[r2SCAN+rVV10] Mg1 O3 Pd1 (space group R-3, #148): net magnetic moment μ = 0.00 μ_B/atom
[r²SCAN] Ni18SiSb17 (space group P-62m): net magnetic moment μ = 0.00 μ_B/atom
[r2SCAN+rVV10] Cd1 Mg3 S4 (space group I4/mmm, #139): net magnetic moment μ = 0.00 μ_B/atom
[r2SCAN+rVV10] Al2 Se4 Ta1 (space group P-3m1, #164): net magnetic moment μ = 0.00 μ_B/atom
[HSE06] Cs2 Li2 S1 Se1 (space group P-6m2, #187): net magnetic moment μ = 0.00 μ_B/atom
[r²SCAN] O6 Ti8 Zr1 (space group P2/m, #10): net magnetic moment μ = 0.00 μ_B/atom
[r2SCAN+rVV10] CsAsSeS5 (space group Pmn21): net magnetic moment μ = 0.00 μ_B/atom
[PBEsol] Ga1 Mo2 Ta1 (space group P4/nmm, #129): net magnetic moment μ = 0.00 μ_B/atom
[r²SCAN] HfTiN2 (space group P4/mmm): net magnetic moment μ = 0.00 μ_B/atom
[HSE06] F3 La1 Mg2 O3 Sr1 (space group Pmc21, #26): net magnetic moment μ = 0.00 μ_B/atom
[r²SCAN] Er1 Mg1 Pd1 (space group P-62m, #189) (remark: 4f moments left out): net magnetic moment μ = 0.00 μ_B/atom
[PBEsol] CuZnP (space group F-43m): net magnetic moment μ = 0.00 μ_B/atom
[r2SCAN+rVV10] Nb5 O30 V7 (space group P2, #3): net magnetic moment μ = 0.00 μ_B/atom
[r2SCAN+rVV10] Li1 Sb1 Se2 (space group Fd-3m, #227): net magnetic moment μ = 0.00 μ_B/atom
[r²SCAN] Cu2 Mg1 O4 Zr1 (space group P2/m, #10): net magnetic moment μ = 0.00 μ_B/atom
[r2SCAN+rVV10] LiHCO3 (space group P-1): net magnetic moment μ = 0.00 μ_B/atom